formula  space group  method  calculated VBM–CBM gap [eV]
ScPd2ZnGa2  #164  PBEsol  0.00